| compound | space group | system | method | remark | result |
|---|---|---|---|---|---|
| O interstitial in an O-enriched TiN(001)/a-SiO2/TiN(001) stack (+1.7 O/nm²) | - | separation of 2.0 Å from the electrode's top atomic plane facing interface 1, areal concentration 8.6×10¹³ cm⁻² | DFT-PBEsol | one site in one model | number of electrons the electrode gains from the defect, from Bader analysis -1.05; oxygen Bader charge -1.23 e |
| AlSb | - | antimony-site oxygen (O_Sb), 1×10²⁰ cm⁻³ defects in the -1 charge state, O displaced from the lattice site on relaxation, without phonon–carrier scattering | HSE06 (partly with r²SCAN force constants) + T-matrix and Boltzmann transport | the same calculation in r2SCAN missed its lab check on dopants that give free carriers | lattice thermal conductivity at 300 K with defect scattering from the mass difference only 34.3 W/m-K |
| gas-phase dissociative electron attachment e⁻ + AsCl2(SMe) → AsCl2 + SMe⁻ | - | - | r²SCAN-D4//ωB97X-D3(BJ) | not checked against measurements | reaction threshold energy from thermochemistry at 0 K 0.72 eV |
| amorphous SiO2 with a surface OH density of 4.1 nm⁻² | - | reaction O-H* + GaMe3 → O-GaMe2* + CH4 (first ligand exchange), 1.45 nm² supercell | transition-state theory on HSE06-D3(BJ)//r²SCAN+rVV10 | r2SCAN+rVV10 missed its lab check on barriers; one patch of a glass that a learned potential made | base-10 logarithm of the forward reaction rate (s⁻¹ per vacant site) for the gaseous reactant at 1 Torr and 200 °C 4.5; base-10 logarithm of the forward reaction rate (s⁻¹ per vacant site) for the gaseous reactant at 1 Torr and 300 °C 3.8; base-10 logarithm of the forward reaction rate (s⁻¹ per vacant site) for the gaseous reactant at 1 Torr and 400 °C 3.3; base-10 log of the elementary-step rate constant, in s⁻¹, from the adsorbed initial state at 100 °C 9.1; base-10 log of the elementary-step rate constant, in s⁻¹, from the adsorbed initial state at 200 °C 9.9; base-10 log of the elementary-step rate constant, in s⁻¹, from the adsorbed initial state at 300 °C 10.4 |
| HfCl4 at the mono-H-terminated Ge(110) surface, one H per topmost Ge | - | intact molecule, surface coverage 0.74 nm^-2 | rev-vdW-DF2//r²SCAN+rVV10 | not checked against measurements | adsorption energy E_ads (negative = exothermic) -0.35 eV |
| amorphous InGaZnO_x (In/Ga/Zn molar ratio 1/2/1) | - | Ga atom (with a share of the trapped electrons; neighbours O at 1.92, 1.93 and 1.96 Å; nearest metal Ga at 2.58 Å; 1.51 Å from the defect) at an O vacancy (charge 0; the missing O was bonded to 2 Ga and 1 Zn; nearest metals Ga at 1.5 Å, Ga at 1.6 Å, Zn at 2.1 Å, Zn at 3.4 Å and Ga at 3.5 Å) | DFT (r2SCAN) | such values missed their lab check; a learned potential made the glass | ⁷¹Ga NMR quadrupolar coupling parameter C_Q -22.1 MHz; electric-field-gradient (EFG) asymmetry η 0.61 |
| tetragonal GeO2 | - | vacancy–arsenic defect pair (v_Ge–As_Ge), in the q = -3 charge state | DFT (r2SCAN) | - | Bader charge of one Ge atom 4.4 Å from the defect center 2.57 e |
| the gas-phase dissociative electron attachment e⁻ + CH2FI → CHFI⁻ + H | - | - | PBE0-D3(BJ)//ωB97X-D3(BJ) | not checked against measurements | reaction threshold energy from thermochemistry at 0 K 2.64 eV |
| an extra Al atom in amorphous Na2Si2O5 | - | charge 0, mean over cells' lowest sites | r²SCAN+rVV10 on r²SCAN geometries | not checked against measurements; a learned potential made the glass; charge or spin leaves the guest in some cells | solution energy with bulk aluminum as the reference state 0.30 eV; solution energy relative to an isolated Al atom -3.44 eV |
| the gas-phase dissociation GaMe2(NEt2)⁻ → GaMe2 + NEt2⁻ | - | - | ωB97M-V//ωB97X-D3(BJ) | not checked against measurements; the ion is at best metastable | ΔE_diss(0 K) 2.45 eV |
| single gas-phase pair of neutral Sn and Hf atoms | - | most stable electronic state found within the spin-unrestricted approach | scalar-relativistic Hartree-Fock | unlike r2SCAN's | twice the total spin projection (2S_z) at 0.4 Å 2; twice the total spin projection (2S_z) at 0.45 Å 2; twice the total spin projection (2S_z) at 1.1 Å 4; twice the total spin projection (2S_z) at 1.2 Å 4; twice the total spin projection (2S_z) at 1.3 Å 4; twice the total spin projection (2S_z) at 1.6 Å 2 |
| beta-Si3N4 | - | nitrogen-site oxygen (O_N), charge +1, C3h symmetry, atom: the defect's O, with 3 Si as neighbours | DFT (r2SCAN) | - | single-atom spring constant k_max along the stiffest direction with all other atoms clamped 21.6 eV/Å²; middle eigenvalue of the on-site force-constant matrix with all other atoms held fixed 21.5 eV/Å²; on-site force constant along the softest direction (all other atoms fixed) 10.0 eV/Å² |
| SnO2 (P42/mnm) with S on 3.12% of the O sites (1.7×10²¹ cm⁻³) | - | periodic array of neutral dopants, at the undoped r2SCAN lattice, site symmetry m, no spin-orbit coupling | LAK on r²SCAN geometries | not checked against measurements; another form is close in energy, and other methods may prefer it | ΔE_CBM (doped minus undoped, host cores aligned) 0.168 eV; retained spectral weight at the conduction band minimum (CBM) 96 %; CBM weight on S 2.2 % |
| reaction Al(Me-amd)(CH3)* → Al(CH3)* + Me-amd* on Cu(111) | - | Me-amd: N,N'-dimethylacetamidinate | harmonic transition-state theory on rev-vdW-DF2 | this method missed its lab check on barriers | lg(k_fwd/s⁻¹) at 200 °C 0.4; lg(k_fwd/s⁻¹) at 300 °C 2.3; lg(k_fwd/s⁻¹) at 400 °C 3.7; log10 of the site-normalized backward rate constant in s⁻¹ at unit coverages, 300 °C 10.5 |
| bare NiSi(010), in the setting Pnma, whose b is the shortest axis | - | surface Ni atom (bonded to 4 Si, and to Al of the adsorbate; 0.1 Å below the adsorbate-free surface's top heavy atom) beside reacted AlMe2(OiPr) (split into C4H10AlO (on Ni and Si) and CH3 (on Si)), coverage 0.44 per nm² | PBEsol ΔSCF on r²SCAN+rVV10 geometries | its lab check passed, but had no case like this; the thin slab distorts; the surface is metastable, as it has a lower form; other products may be lower | Ni 2p3/2 CLS relative to the substrate component -0.46 eV |
| D022 Ni3Ta | I4/mmm | relaxed using the r2SCAN functional | LAK + Boltzmann transport with a constant relaxation time | the same calculation in r2SCAN missed its lab check on Hall coefficients for a constant mean free path | weak-field ordinary Hall coefficient at 295 K with the magnetic field along the a axis 1.77 ×10⁻¹⁰ m³/C; low-field ordinary RH (295 K, H ∥ c) 3.41 ×10⁻¹⁰ m³/C; low-field ordinary Hall constant at 295 K, averaged over field directions (positive if hole-like) 2.32 ×10⁻¹⁰ m³/C |
| hydrogenated amorphous silicon carbide (SiC:H) with 42% H (modelled as Si40C44H60) | - | one He atom, at one cell's bottleneck, centred 1.83 Å from the nearest atom of the undisturbed glass, closest contact He to H 1.92 Å | PBE0-D3(BJ) on r²SCAN+rVV10 geometries | not checked against measurements; the glass is a bond-switching model | gas permeation barrier, taken as the maximum insertion energy along the easiest path through the glass with respect to the free gas 0.26 eV; energy barrier for diffusion along the easiest path through the glass (highest point minus lowest-energy site) 0.27 eV |
| an isolated pair of neutral Fe and Tc atoms | - | lowest electronic state found, head-on collision, by centre-of-mass energy | scalar-relativistic CCSD(T) | not checked against measurements; less sure, as one determinant describes the pair poorly | closest-approach distance at 1 eV 1.687 Å; closest-approach distance at 3 eV 1.561 Å |
| SiI2(CH3)2(ads) → SiI2CH3(ads) + CH3(ads) on Mo(110) | - | - | harmonic transition-state theory on RPBE//rev-vdW-DF2 | the path may rise further; it probably has a faster way to split; only an estimate, as no saddle converged; further bonds break past the saddle | lg(k_fwd/s⁻¹) at 200 °C 11.2; lg(k_fwd/s⁻¹) at 300 °C 11.4; lg(k_fwd/s⁻¹) at 400 °C 11.5; log10 of the site-normalized backward rate constant in s⁻¹ at unit coverages, 300 °C 11.4; log10 γ at 300 °C, γ = reaction probability per gas-surface collision -3.7 |
| pristine p(2×2)-reconstructed Si(100) with buckled dimers | - | Si atom (in C3H9Si; bonded to 3 C, and to Si of the surface) of reacted SiMe3(OH) (split into C3H9Si (on Si) and OH (on Si)), surface coverage 0.85 nm⁻² | PBEsol ΔSCF on r²SCAN+rVV10 geometries | not checked against measurements; other products may be lower | core-level Si 2p3/2 binding-energy shift (relative to Si bonded to O and 3 C in gaseous SiMe3(OH)) -1.63 eV |
| lead interstitial in methylated silica glass (SiCOH) with two methyls per three silicon atoms | - | Fermi level in the centre of the gap | HSE06 on r²SCAN geometries | not checked against measurements; the glass is a bond-switching model; a higher charge may be more stable | thermodynamically stable charge state 1 e |
| amorphous InGaZnO_x (In/Ga/Zn molar ratio 2/1/1) | - | O atom (bonded to 1 In, 1 Ga and 1 Zn; 3.38 Å from the defect) at an O vacancy holding one H (charge +1; as H on metal; the missing O was bonded to 3 In and 1 Zn; nearest metals Zn at 1.9 Å, In at 2.1 Å, In at 2.5 Å, In at 2.6 Å and Zn at 3.5 Å) | LAK on r²SCAN geometries | such values missed their lab check; a learned potential made the glass | ¹⁷O NMR quadrupolar coupling parameter C_Q 5.07 MHz |
| gas-phase ion-pair formation e⁻ + NEt3 → NEt2⁺ (rearranged) + C2H5⁻ + e⁻ | - | parent molecule: triethylamine | CCSD(T)//ωB97X-D3(BJ) | not checked against measurements | reaction threshold energy from thermochemistry at 0 K 8.52 eV |
| Ag | Fm-3m | free-standing (111) slab, 4.03 nm thick,, 17 monolayers, 300 K, transport along [1-21] | DFT (r2SCAN) | not checked against measurements | ballistic-limit G/W 43.5 G₀/nm; Sharvin conductance per unit cross section GSh/A 0.837 ×10¹⁵ S/m²; ratio of ballistic conductance per cross-sectional area to that of the bulk 0.964; conductivity normalised by its bulk value at the same constant τ 0.941 |
| amorphous InGaZnO4 of low density (5.24 g/cm³) | - | O atom (bonded to 2 In and 2 Zn; 3.82 Å from the defect) at interstitial H (charge -1; as H on metal; nearest metals Ga at 1.6 Å, Ga at 1.8 Å, Ga at 2.6 Å, Zn at 2.7 Å and Zn at 3.4 Å) | LAK on r²SCAN geometries | such values missed their lab check; a learned potential made the glass; usually not the lowest form at this charge | ¹⁷O NMR quadrupolar coupling parameter C_Q 2.48 MHz |
| CFClBr⁺ formation from gas-phase CF2ClBr (e⁻ + CF2ClBr → CFClBr⁺ + F + 2e⁻) | - | - | r²SCAN-D4//ωB97X-D3(BJ) | - | reaction threshold energy from thermochemistry at 0 K 12.85 eV |
| amorphous Ga-Zn-O with Ga:Zn = 2:1 | - | Zn atom (bonded to 5 O; to 4 O without the defect; 3.78 Å from the defect) at interstitial H (charge -1; as H on metal; nearest metals Ga at 1.7 Å, Ga at 1.8 Å, Ga at 3.2 Å, Ga at 3.3 Å and Ga at 3.6 Å) | DFT (r2SCAN) | not checked against measurements; a learned potential made the glass; usually not the lowest form at this charge; includes a lasting rearrangement of the glass; without the cell's charged background, about 0.2 eV higher per unit of positive charge; with the core hole its sign may differ | initial-state Zn 1s core-level shift (CLS) from the mean Zn binding energy in the defect-free film 0.04 eV; defect-induced initial-state shift in the Zn 1s binding energy of the same atom -0.54 eV |
| gaseous GeH2(tBu) | - | name: (tert-butyl)dihydridogermanium | binary-encounter-Bethe (BEB) theory on Hartree-Fock orbitals with an ωB97M-V threshold | not checked against measurements | total ionisation cross section σ_ion for 8 eV electrons 0.0433 Å²; total ionisation cross section σ_ion for 10 eV electrons 0.413 Å²; total ionisation cross section σ_ion for 12 eV electrons 0.921 Å²; total ionisation cross section σ_ion for 15 eV electrons 2.36 Å²; total ionisation cross section σ_ion for 20 eV electrons 5.74 Å²; total ionisation cross section σ_ion for 30 eV electrons 10.6 Å² |
| clean (110)-oriented RuAl surface | - | O atom (in CO; bonded to C) of reacted Mo(CO)6 (split into C5MoO5 (on Al and Ru) and CO (on Al and Ru)), surface coverage 1.00 nm⁻² | PBEsol ΔSCF on r²SCAN+rVV10 geometries | its lab check passed, but had no case like this; other products may be lower | O 1s BE (vs. EF, one-point calibration to experiment) 530.86 eV |
| the gas-phase dissociation WH2Cl4⁺ (rearranged) → WH2Cl3 + Cl⁺ | - | - | ωB97M-V//ωB97X-D3(BJ) | not checked against measurements; a structure keeps a stray imaginary mode | ΔE_diss(0 K) 7.94 eV |
| gas-phase reaction TiCp(NMe2)3 + SiH4 → TiCpH(NMe2)2 + SiH3(NMe2) | - | - | CCSD(T)//PBE0-D3(BJ) | not checked against measurements; a lower saddle may have been missed | one-step enthalpic barrier at 298 K, measured from the isolated reactants 82.2 kJ mol⁻¹ |
| H–O bond cleavage in adsorbed OH on Pt(111), leaving H* and O* | - | - | r²SCAN+rVV10//rev-vdW-DF2 | the same calculation in rev-vdW-DF2 missed its lab check | reaction barrier measured from the adsorbed reactant 1.06 eV |